Calculated properties

| Compound | Method | Hole barrier from the film into the substrate [eV] | Electron barrier from the substrate into the film [eV] |
|---|---|---|---|
| CaTiO<sub>3</sub> (001)/ThO<sub>2</sub> (110) heterostructure | r2SCAN+rVV10 with HSE06 band edges | -0.883 | -2.99 |
| TiO<sub>2</sub> (101) [I4<sub>1</sub>/amd]/BaSb<sub>2</sub>O<sub>6</sub> (10-11) heterostructure | r2SCAN+rVV10 with HSE06 band edges | 0.778 | -0.495 |
| GaF<sub>3</sub> (01-12)/InBO<sub>3</sub> (10-11) heterostructure | r2SCAN+rVV10 with HSE06 band edges | -3.28 | -0.275 |
| LiBr (100)/Si<sub>3</sub>Ge (112) [diamond structure (110)] heterostructure, coincidence cell 3 | r2SCAN+rVV10 with HSE06 band edges | -2.11 | 3.19 |
| NaCl (110)/SnO<sub>2</sub> (110) heterostructure | r2SCAN+rVV10 with HSE06 band edges | 0.121 | 3.95 |
| LiI (110)/InGaAs<sub>2</sub> (100) [zincblende (110)] heterostructure | r2SCAN+rVV10 with HSE06 band edges | -1.55 | 2.86 |
| BaSe (100)/tetragonal BaTiO<sub>3</sub> (100) heterostructure | r2SCAN+rVV10 with HSE06 band edges | 2.35 | 1.74 |
| SrO (100)/cubic ZrO<sub>2</sub> (111) heterostructure | r2SCAN+rVV10 with HSE06 band edges | 1.29 | 1.07 |
| cubic HfO<sub>2</sub> (111)/V<sub>2</sub>O<sub>5</sub> (001) heterostructure | r2SCAN+rVV10 with HSE06 band edges | 1.83 | 4.43 |
| Fm-3m SrF2(110) on Pnma K2SO4(010) | r2SCAN+rVV10 with HSE06 band edges | -1.62 | -0.134 |
| RbF (100)/LaScO<sub>3</sub> (001) heterostructure | r2SCAN+rVV10 with HSE06 band edges | -3.26 | -1.35 |
| LaOCl (001)/Sr<sub>2</sub>PdO<sub>3</sub> (001) heterostructure | r2SCAN+rVV10 with HSE06 band edges | -3.64 | -0.0679 |
| P4/nmm LaOBr(001) on Pnma Sb2Se3(100) | r2SCAN+rVV10 with HSE06 band edges | -2.17 | 1.52 |
| CaH<sub>2</sub> (011)/LaCuO<sub>2</sub> (01-12) heterostructure | r2SCAN+rVV10 with HSE06 band edges | 0.227 | 0.540 |
| CuScO<sub>2</sub> (10-10)/Al<sub>4</sub>SiC<sub>4</sub> (10-10) heterostructure | r2SCAN+rVV10 with HSE06 band edges | -1.86 | -0.140 |
| Fd-3m Ge(100) on Pna21 MgSiN2(100) | r2SCAN+rVV10 with HSE06 band edges | 2.42 | -2.50 |
| LaOF (100)/CuGaSe<sub>2</sub> (110) heterostructure | r2SCAN+rVV10 with HSE06 band edges | -2.84 | 2.18 |
| Ba<sub>3</sub>V<sub>2</sub>O<sub>8</sub> (01-12)/MoO<sub>3</sub> (100) heterostructure | r2SCAN+rVV10 with HSE06 band edges | 1.94 | 4.08 |
| Mg<sub>3</sub>Sb<sub>2</sub> (0001)/InSb (111)A heterostructure | r2SCAN+rVV10 with HSE06 band edges | 0.112 | 0.541 |
| Fm-3m BaO(100) on Pnma La2TiO5(100) | r2SCAN+rVV10 with HSE06 band edges | 0.691 | -1.18 |
| Y<sub>2</sub>Si<sub>2</sub>O<sub>7</sub> (010)/cubic HfO<sub>2</sub> (111) heterostructure | r2SCAN+rVV10 with HSE06 band edges | 0.280 | 1.47 |
| Ta<sub>2</sub>O<sub>5</sub> (100)/WS<sub>2</sub> (0001) heterostructure | r2SCAN+rVV10 with HSE06 band edges | -3.28 | -0.0988 |
| La<sub>2</sub>Hf<sub>2</sub>O<sub>7</sub> (110)/PbSe (110) heterostructure | r2SCAN+rVV10 with HSE06 band edges | -2.47 | 3.13 |
| P-3m1 ZrS2(0001) on Pmmn CrSBr(001) | r2SCAN+rVV10 with HSE06 band edges | 0.202 | 0.140 |